DFT results

At the DFT-HSE06 level, an Y_{Al} center in 2H-AlN (charge +1, spin 1/2, about Cs symmetry, nucleus: Al with 4 N at 1.86 to 1.90 Å, 5.27 Å from the atom with the most spin, mean of 2 alike) (remark: the isotropic part lacks core polarization) shows a smallest-magnitude principal value of the ²⁷Al hyperfine tensor of 2.11 MHz, a ²⁷Al principal hyperfine constant Aii (middle in magnitude) of 2.33 MHz and a largest-magnitude principal value of the ²⁷Al hyperfine tensor of 2.70 MHz.